[vdW-DF-cx] In2Al5As6Bi (R3m) (remark: doubtful: it includes the strain energy of another functional's geometry): formation energy per atom = -0.3 eV atom⁻¹
[EAM (force field)] Ti2TaMo2 (R-3m): lowest zone-center optical phonon frequency (negative if imaginary) = 128.8 cm⁻¹
[HSE06] PbGaAlTe4 (P4/nbm): volumetric mass density = 5.983 g/cm³, average distance from each atom to its closest neighbor = 2.744 Å, lattice parameter a = 8.197 Å, unit cell dimension c = 6.727 Å, ⟨d⟩ from the Te site to its 2 NNs = 2.640 Å
[PBEsol] Hf3Nb5Ru4 (I4/mmm), [001] axis strained by +2%, remaining dimensions unchanged: lowest zone-center optical phonon frequency (negative if imaginary) = 76.51 cm⁻¹